Calculated properties

- AgSr4 (I4/m, #87), (001) face, 8.1 Å film: r2SCAN E_surf 0.49 J m-2
- ZrS (P4/nmm), (100) surface, 16.1 Å film: PET-OMAD-S (machine-learned potential) E_surf 1.36 J m-2
- Ni2CoFe2Mn (P4mm, #99), (110) face, 6.9 Å film: r2SCAN (remark: doubtful: it includes the strain energy of another functional's geometry) E_surf 1.80 J m-2
- AgAu (Pmma, #51), (001) face, 10.0 Å film: MACE-MPA-0 (machine-learned potential) E_surf 0.64 J m-2
- Zn2AuLa3 (P4/mmm, #123), (110) face, 7.9 Å film: r2SCAN+SOC (remark: doubtful: it includes the strain energy of another functional's geometry) E_surf 0.88 J m-2
- NiCaSb2 (P4/nmm, #129), (100) face, 8.6 Å film: SevenNet-0 (machine-learned potential) E_surf 0.38 J m-2
- Cd4HgS3Te2 (Cm), (010) surface, 6.5 Å film: r2SCAN+D4 E_surf 0.42 J m-2
- Pb4SnSe2Te3 (Imm2), (010) surface, 12.6 Å film: MACE-MPA-0 (machine-learned potential) E_surf 0.09 J m-2
- Ag3Y3Si2Ge (P-62m, #189), (10-10) face, 18.1 Å film: MS-PBEl (remark: doubtful: it includes the strain energy of another functional's geometry) E_surf 1.47 J m-2
- ZnYAsO (R-3m, #166), (11-20) face, 9.8 Å film: SevenNet-0 (machine-learned potential) E_surf 0.67 J m-2
- Ta2MoSi2 (P4/mbm), (100) surface, 13.1 Å film: r2SCAN+SOC E_surf 2.52 J m-2
- Mo4W3Nb2 (P-3m1, #164), (10-10) face, 7.7 Å film: mBEEF (remark: doubtful: it includes the strain energy of another functional's geometry) E_surf 3.24 J m-2
- BiSnAu2 (Pmmn, #59), (100) face, 6.6 Å film: vdW-DF3-opt1 (remark: doubtful: it includes the strain energy of another functional's geometry) E_surf 0.76 J m-2
- NiMo2 (I4/mcm, #140), (101) face, 3.7 Å film: LDA (remark: doubtful: it includes the strain energy of another functional's geometry) E_surf 3.01 J m-2
- SnNb2Hf (P2_1/m, #11), (010) face, 5.4 Å film: r2SCAN E_surf 2.05 J m-2
- Hf2MgC (R-3m, #166), (11-20) face, 9.8 Å film: SevenNet-0 (machine-learned potential) E_surf 1.67 J m-2